compound; system; functional; remark; result
surface of dried amorphous SiO2, with exposed Si atoms under strain and 1.4 free OH per square nanometre; "C atom (bonded to H, 2 C and Zr; one of 5 alike) of intact adsorbed ZrCp(NMe2)3, coverage 0.69 per nm²"; HSE06 ΔSCF on r²SCAN+rVV10 geometries; "not checked against measurements; one small patch, and a learned potential made the glass; the surface is metastable, as it has a lower form; partly dissociated, with a bond stretched by over 18%; at best metastable, as a reacted form is lower"; shift in C 1s binding energy relative to the C with H, 2 C and Zr neighbours in gaseous ZrCp(NMe2)3 1.37 eV
clean m-HfO2(-111); "C atom (in C2H6ClSi; bonded to 3 H and Si; one of 2 alike) of reacted SiMe2Cl2 (split into C2H6ClSi (on Hf and O) and Cl (on Hf)), coverage 0.76 per nm²"; HSE06 ΔSCF on r²SCAN+rVV10 geometries; "not checked against measurements; other products may be lower"; core-level C 1s binding-energy shift (relative to C bonded to 3 H and Si in gaseous SiMe2Cl2) -0.74 eV
amorphous Al2O3 with 7.2 OH per nm²; "C atom (bonded to 3 H and O; C-O 1.47 Å; one of 2 alike) of intact adsorbed SiPh(OMe)3, coverage 0.45 per nm²"; PBEsol ΔSCF on r²SCAN+rVV10 geometries; "not checked against measurements; one small patch, and a learned potential made the glass; the surface is metastable, as it has a lower form"; C 1s core-level shift vs. C bonded to 3 H and O in gas-phase SiPh(OMe)3 -0.08 eV